{"compound": "Ga2 La5 Si1", "space_group": "I4/mcm, No. 140", "method": "r²SCAN", "remark": "metallic, and in good metals electrons carry most of the heat", "B/G": 2.33, "longitudinal sound velocity [km s⁻¹]": 3.50, "transverse sound velocity [km s⁻¹]": 1.83, "average elastic wave velocity v_m [km s⁻¹]": 2.05, "θ_D [K]": 198, "κ_min [W/(m·K)]": 0.42}
{"compound": "Ba2 Ca2 P2 S1", "space_group": "I4/mmm, No. 139", "method": "r2SCAN+rVV10", "B/G": 2.39, "longitudinal sound velocity [km s⁻¹]": 4.46, "transverse sound velocity [km s⁻¹]": 2.31, "average elastic wave velocity v_m [km s⁻¹]": 2.59, "θ_D [K]": 246, "κ_min [W/(m·K)]": 0.51}
{"compound": "Ga3 In1 Zn1", "space_group": "I4mm, No. 107", "method": "r²SCAN", "remark": "metallic, and in good metals electrons carry most of the heat", "B/G": 3.02, "longitudinal sound velocity [km s⁻¹]": 3.50, "transverse sound velocity [km s⁻¹]": 1.68, "average elastic wave velocity v_m [km s⁻¹]": 1.89, "θ_D [K]": 209, "κ_min [W/(m·K)]": 0.53}
{"compound": "barium metatantalate", "space_group": "P4/mmm, No. 123", "method": "r²SCAN", "B/G": 2.19, "longitudinal sound velocity [km s⁻¹]": 6.65, "transverse sound velocity [km s⁻¹]": 3.54, "average elastic wave velocity v_m [km s⁻¹]": 3.96, "θ_D [K]": 487, "κ_min [W/(m·K)]": 1.3}